Computed values

When a (010)-oriented surface of MgCd2Hg2Te5 (Imm2) (9.2 Å thin film) is calculated with DFT-HSE06, the calculated smallest direct gap is 1.815 eV.
When Na2NiO2 (Immm) (with -0.5% equibiaxial strain parallel to (100) in the ordered crystal's frame) is calculated with DFT-PBEsol, the lattice constant a is 2.839 Å, the lattice constant b is 4.542 Å and the lattice constant c is 9.367 Å.
We ran HSE12s on the (100) surface of KH2N (P21212) (9.2 Å film) and found that its ionization potential is 4.21 eV.
We ran optB88-vdW on a (010)-oriented surface of BaAgSbSe3 (P2_1/m) (8.5 Å thin film) (remark: doubtful: it includes the strain energy of another functional's geometry) and found that its surface energy is 0.60 J/m2.
When Nb substituting for Al in PdAl (P213) (1 in 16) is calculated with DFT-PBEsol, the density of states within about 0.4 eV of the Fermi level is 0.219 states/eV per atom.
We ran TASK on a (010)-oriented surface of Ti3Ir2NiInAl2 (Amm2) (12.5 Å thin film) and found that its density of states within about 0.2 eV of the Fermi level is 0.635 states/eV per atom.
When Ag3AuSn4Sb4 (P-43m) is calculated with AM05, the bulk modulus is 66 GPa.
We ran PBEsol+DMFT on V substituting for Mn in L12 MnNi3 (Pm-3m) (1 in 8) and found that its largest lasting moment of a d shell in the paramagnet is 3.510 μB and its largest instantaneous moment of a d shell is 3.676 μB.
When Cu2SiS3 (Imm2) is calculated with r²SCAN+D4, the formation energy is -0.60 eV/atom.
When a neutral C interstitial (C_{i}) in Fe7B3 (P6_3mc) (calculated in a cell of 40 atoms) is calculated with DFT-r2SCAN, the density of states within about 0.4 eV of the Fermi level is 0.474 states/eV per atom, the spin polarisation near the Fermi level is -37.12 %, the net spin moment of the cell is 62.95 μB and the largest spin moment on one atom is 2.678 μB.
When a (100)-oriented surface of Ir8Cu (I4/mmm) (8.1 Å thin film) is calculated with BEEF-vdW (remark: doubtful: it includes the strain energy of another functional's geometry), the surface energy is 2.81 J/m2.
When C (Fd-3m) is calculated with DFT-HSE06, the calculated widest gap near the Fermi level is 5.314 eV and the calculated gap between filled and empty levels is 5.314 eV. Experiment gives C (Fd-3m) a band gap of 5.47 eV (diamond, undoped).